Simulation summary

crystal & case & theory & remark & result \\
\hline
amorphous In-Zn-O with In:Zn = 1:5 & Zn atom (with a share of the trapped electrons; neighbours O at 1.91 and 1.99 Å; nearest metal Zn at 2.43 Å; 1.3 Å from the defect) at an O vacancy (charge 0; the missing O was bonded to 1 In and 3 Zn; nearest metals Zn at 1.3 Å, Zn at 1.5 Å, Zn at 2.1 Å, In at 2.6 Å and In at 3.4 Å) & HSE06 on r²SCAN geometries & such values missed their lab check; a learned potential made the glass; includes a lasting rearrangement of the glass & ⁶⁷Zn NMR quadrupolar coupling parameter C_Q 46.2 MHz; EFG asymmetry parameter η 0.45 \\
non-crystalline In–Ga–Zn oxide with [In]:[Ga]:[Zn] = 1:3:6 & Zn atom (with a share of the trapped electrons; neighbours O at 1.90, 2.05 and 2.19 Å; nearest metal Zn at 2.41 Å; 4.21 Å from the defect) at interstitial H (charge -1; as a hydroxyl; nearest metals Zn at 2.6 Å, Zn at 2.6 Å, Zn at 2.6 Å, Ga at 2.6 Å and Zn at 2.8 Å) & HSE06 on r²SCAN geometries & such values missed their lab check; a learned potential made the glass; it may ionize in a larger cell; metals trap two of the electrons, and in HSE06 such forms are almost never as stable as charge +1; includes a lasting rearrangement of the glass & ⁶⁷Zn NMR quadrupolar coupling parameter C_Q -26.7 MHz; EFG asymmetry parameter η 0.70 \\
non-crystalline In–Ga–Zn oxide with [In]:[Ga]:[Zn] = 1:2:1 & Zn atom (neighbours O at 1.85, 1.90 and 2.00 Å; nearest metal Zn at 2.82 Å; 2.08 Å from the defect) at an O vacancy (charge +2; the missing O was bonded to 2 Ga and 1 Zn; nearest metals Zn at 2.1 Å, Ga at 2.3 Å, Ga at 2.9 Å, Ga at 3.0 Å and Zn at 3.7 Å) & r²SCAN & such values missed their lab check; a learned potential made the glass; the sign means little, as η is near 1 & ⁶⁷Zn NMR quadrupolar coupling parameter C_Q 43.1 MHz; EFG asymmetry parameter η 0.85 \\
non-crystalline In–Ga–Zn oxide with [In]:[Ga]:[Zn] = 2:1:3 & Zn atom (bonded to 4 O at 1.97 to 2.01 Å), defect-free, quenched sample 6 & HSE06 on r²SCAN geometries & such values missed their lab check; a learned potential made the glass & ⁶⁷Zn NMR quadrupolar coupling parameter C_Q 44.2 MHz \\
amorphous In-Zn-O with In:Zn = 5:1 & Zn atom (bonded to 4 O; 2.70 Å from the defect) at an O vacancy holding one H (charge -1; as H on metal; the missing O was bonded to 3 In; nearest metals In at 1.7 Å, In at 1.9 Å, In at 2.3 Å, Zn at 3.0 Å and In at 3.8 Å) & HSE06 on r²SCAN geometries & such values missed their lab check; a learned potential made the glass; it may ionize in a larger cell; metals trap two of the electrons, and in HSE06 such forms are almost never as stable as charge +1 & ⁶⁷Zn NMR quadrupolar coupling parameter C_Q -23.6 MHz \\
non-crystalline In–Ga–Zn oxide with [In]:[Ga]:[Zn] = 3:2:1 & Zn atom (bonded to 4 O; 3.03 Å from the defect) at interstitial H (charge -1; as H on metal; nearest metals In at 1.8 Å, In at 1.9 Å, Zn at 3.0 Å, In at 3.2 Å and Ga at 3.2 Å) & HSE06 on r²SCAN geometries & such values missed their lab check; a learned potential made the glass; usually not the lowest form at this charge; includes a lasting rearrangement of the glass & ⁶⁷Zn NMR quadrupolar coupling parameter C_Q 6.5 MHz \\
amorphous In-Zn-O with In:Zn = 1:3 & Zn atom (bonded to 4 O at 1.95 to 2.00 Å) (the lower in coupling of 2 such), defect-free, quenched sample 7 & HSE06 on r²SCAN geometries & such values missed their lab check; a learned potential made the glass & ⁶⁷Zn NMR quadrupolar coupling parameter C_Q -7.0 MHz \\
amorphous Ga-Zn-O with Ga:Zn = 1:2 & Zn atom (with a share of the trapped electrons; neighbours O at 1.94, 2.02 and 2.20 Å; nearest metal Ga at 2.60 Å; 1.49 Å from the defect) at an O vacancy (charge 0; the missing O was bonded to 1 Ga and 3 Zn; nearest metals Zn at 1.5 Å, Ga at 1.7 Å, Zn at 2.2 Å, Zn at 2.2 Å and Zn at 3.3 Å) & LAK on r²SCAN geometries & such values missed their lab check; a learned potential made the glass & ⁶⁷Zn NMR quadrupolar coupling parameter C_Q 22.5 MHz; EFG asymmetry parameter η 0.59 \\
amorphous Ga-Zn-O with Ga:Zn = 1:1 & Zn atom (bonded to 4 O; 3.36 Å from the defect) at an O vacancy holding one H (charge -1; as H on metal; the missing O was bonded to 2 Ga and 1 Zn; nearest metals Zn at 1.7 Å, Ga at 1.7 Å, Ga at 2.1 Å, Zn at 3.4 Å and Ga at 3.5 Å) & r²SCAN & such values missed their lab check; a learned potential made the glass; metals trap two of the electrons & ⁶⁷Zn NMR quadrupolar coupling parameter C_Q 27.3 MHz; EFG asymmetry parameter η 0.17 \\
amorphous Ga-Zn-O with Ga:Zn = 5:1 & Zn atom (bonded to 4 O; to 5 O without the defect; 3.66 Å from the defect) at an O vacancy (charge 0; the missing O was bonded to 3 Ga; nearest metals Ga at 1.6 Å, Ga at 1.6 Å, Ga at 2.9 Å, Zn at 3.7 Å and Ga at 3.7 Å) & HSE06 on r²SCAN geometries & such values missed their lab check; a learned potential made the glass; the sign means little, as η is near 1 & ⁶⁷Zn NMR quadrupolar coupling parameter C_Q -21.2 MHz \\
amorphous Ga-Zn-O with Ga:Zn = 1:5 & Zn atom (bonded to 4 O; 2.52 Å from the defect) at interstitial H (charge -1; as a hydroxyl; nearest metals Zn at 2.3 Å, Zn at 2.5 Å, Zn at 2.8 Å, Zn at 3.0 Å and Zn at 3.4 Å) & LAK on r²SCAN geometries & such values missed their lab check; a learned potential made the glass; metals trap two of the electrons, and in HSE06 such forms are almost never as stable as charge +1; includes a lasting rearrangement of the glass & ⁶⁷Zn NMR quadrupolar coupling parameter C_Q -23.4 MHz \\
non-crystalline In–Ga–Zn oxide with [In]:[Ga]:[Zn] = 1:3:2 & Zn atom (bonded to 4 O; 2.70 Å from the defect) at interstitial H (charge -1; as a hydroxyl; nearest metals Ga at 2.4 Å, Ga at 2.7 Å, Ga at 2.7 Å, Zn at 2.7 Å and Zn at 2.7 Å) & r²SCAN & such values missed their lab check; a learned potential made the glass; metals trap two of the electrons, and in HSE06 such forms are almost never as stable as charge +1; includes a lasting rearrangement of the glass & ⁶⁷Zn NMR quadrupolar coupling parameter C_Q 18.4 MHz; EFG asymmetry parameter η 0.35 \\
a-InGaZnO$_{4}$ at a low density of 4.75 g/cm³ & Zn atom (bonded to 4 O; 2.12 Å from the defect) at an O vacancy (charge +2; the missing O was bonded to 2 Ga and 2 Zn; nearest metals Ga at 1.7 Å, Zn at 2.1 Å, Ga at 2.5 Å, Zn at 2.7 Å and Ga at 3.1 Å) & HSE06 on r²SCAN geometries & such values missed their lab check; a learned potential made the glass; includes a lasting rearrangement of the glass & ⁶⁷Zn NMR quadrupolar coupling parameter C_Q -10.3 MHz \\
amorphous In-Zn oxide (In:Zn = 1:2) & Zn atom (bonded to 5 O; to 4 O without the defect; 3.44 Å from the defect) at an O vacancy (charge +2; the missing O was bonded to 2 In and 2 Zn; nearest metals Zn at 2.2 Å, In at 2.5 Å, Zn at 2.6 Å, In at 2.6 Å and Zn at 3.3 Å) & HSE06 on r²SCAN geometries & such values missed their lab check; a learned potential made the glass & ⁶⁷Zn NMR quadrupolar coupling parameter C_Q -7.9 MHz \\
non-crystalline In–Ga–Zn oxide with [In]:[Ga]:[Zn] = 2:3:1 & Zn atom (bonded to 4 O; 4.00 Å from the defect) at interstitial H (charge -1; as H on metal; nearest metals Ga at 1.6 Å, Ga at 2.3 Å, Ga at 2.5 Å, Ga at 2.7 Å and Ga at 3.0 Å) & r²SCAN & such values missed their lab check; a learned potential made the glass; usually not the lowest form at this charge & ⁶⁷Zn NMR quadrupolar coupling parameter C_Q 20.7 MHz; EFG asymmetry parameter η 0.85 \\
amorphous In-Zn-O with In:Zn = 1:1 & Zn atom (bonded to 5 O at 2.02 to 2.20 Å), defect-free, quenched sample 6 & r²SCAN & such values missed their lab check; a learned potential made the glass & ⁶⁷Zn NMR quadrupolar coupling parameter C_Q 24.5 MHz; EFG asymmetry parameter η 0.37 \\
amorphous Ga-Zn-O with Ga:Zn = 2:1 & Zn atom (neighbours O at 1.94, 2.02 and 2.10 Å; H at 1.63 Å; nearest metal Ga at 2.86 Å; 1.63 Å from the defect) at an O vacancy holding two H (charge +2; as one H on metal and a hydroxyl; the missing O was bonded to 2 Ga and 2 Zn; nearest metals Ga at 1.9 Å, Zn at 1.9 Å, Ga at 2.4 Å, Zn at 2.5 Å and Zn at 3.3 Å) & r²SCAN & such values missed their lab check; a learned potential made the glass & ⁶⁷Zn NMR quadrupolar coupling parameter C_Q 24.8 MHz; EFG asymmetry parameter η 0.37 \\
amorphous In-Zn-O with In:Zn = 2:1 & Zn atom (bonded to 4 O; 2.83 Å from the defect) at an O vacancy (charge +2; the missing O was bonded to 3 In; nearest metals In at 2.4 Å, In at 2.5 Å, Zn at 2.8 Å, In at 3.2 Å and In at 3.4 Å) & r²SCAN & such values missed their lab check; a learned potential made the glass & ⁶⁷Zn NMR quadrupolar coupling parameter C_Q -15.1 MHz; EFG asymmetry parameter η 0.24 \\
non-crystalline In–Ga–Zn oxide with [In]:[Ga]:[Zn] = 3:1:2 & Zn atom (neighbours O at 1.90, 1.90 and 1.94 Å; H at 1.84 Å; nearest metal Ga at 2.92 Å; 1.84 Å from the defect) at an O vacancy holding two H (charge +2; as one H on metal and a hydroxyl; the missing O was bonded to 1 In and 2 Zn; nearest metals Zn at 1.9 Å, Zn at 2.0 Å, In at 2.1 Å, In at 3.3 Å and Ga at 3.4 Å) & r²SCAN & such values missed their lab check; a learned potential made the glass; the sign means little, as η is near 1 & ⁶⁷Zn NMR quadrupolar coupling parameter C_Q 23.1 MHz; EFG asymmetry parameter η 0.94 \\
non-crystalline In–Ga–Zn oxide with [In]:[Ga]:[Zn] = 1:1:2 & Zn atom (bonded to 3 O; to 4 O without the defect; 2.57 Å from the defect) at an O vacancy with one H 4.3 Å away (charge -1; as H on metal; the missing O was bonded to 2 In and 2 Zn; the metals nearest to the vacant site are In at 1.7 Å, Zn at 1.9 Å, Zn at 2.0 Å, Zn at 2.6 Å and Zn at 3.3 Å) & LAK on r²SCAN geometries & such values missed their lab check; a learned potential made the glass; it may ionize in a larger cell; metals trap two of the electrons, and in HSE06 such forms are almost never as stable as charge +1; includes a lasting rearrangement of the glass & ⁶⁷Zn NMR quadrupolar coupling parameter C_Q 57.1 MHz \\
amorphous In-Ga-Zn oxide (In:Ga:Zn = 3:1:1) & Zn atom (bonded to 5 O; to 4 O without the defect; 3.76 Å from the defect) at an O vacancy holding one H (charge -1; as H on metal; the missing O was bonded to 2 In and 2 Zn; nearest metals Zn at 1.8 Å, Zn at 1.9 Å, In at 2.1 Å, In at 2.6 Å and Zn at 3.7 Å) & r²SCAN & such values missed their lab check; a learned potential made the glass; it may ionize in a larger cell; metals trap two of the electrons, and in HSE06 such forms are almost never as stable as charge +1; the sign means little, as η is near 1 & ⁶⁷Zn NMR quadrupolar coupling parameter C_Q 17.3 MHz; EFG asymmetry parameter η 0.98 \\
non-crystalline In–Ga–Zn oxide with [In]:[Ga]:[Zn] = 10:1:1 & Zn atom (bonded to 4 O; 3.25 Å from the defect) at interstitial H (charge +1; as a hydroxyl; nearest metals Ga at 2.4 Å, In at 2.6 Å, In at 2.8 Å, In at 2.9 Å and Zn at 3.2 Å) & r²SCAN & such values missed their lab check; a learned potential made the glass; includes a lasting rearrangement of the glass & ⁶⁷Zn NMR quadrupolar coupling parameter C_Q 17.4 MHz; EFG asymmetry parameter η 0.66 \\
non-crystalline In–Ga–Zn oxide with [In]:[Ga]:[Zn] = 2:1:2 & Zn atom (bonded to 4 O; to 5 O without the defect; 2.03 Å from the defect) at an O vacancy (charge +2; the missing O was bonded to 2 In, 1 Ga and 1 Zn; nearest metals Zn at 2.0 Å, Ga at 2.5 Å, In at 2.6 Å, In at 2.7 Å and Ga at 2.8 Å) & r²SCAN & such values missed their lab check; a learned potential made the glass; the sign means little, as η is near 1 & ⁶⁷Zn NMR quadrupolar coupling parameter C_Q 21.3 MHz; EFG asymmetry parameter η 0.90 \\
non-crystalline In–Ga–Zn oxide with [In]:[Ga]:[Zn] = 1:1:4 & Zn atom (bonded to 4 O at 1.86 to 2.07 Å), defect-free, quenched sample 6 & HSE06 on r²SCAN geometries & such values missed their lab check; a learned potential made the glass & ⁶⁷Zn NMR quadrupolar coupling parameter C_Q 24.7 MHz \\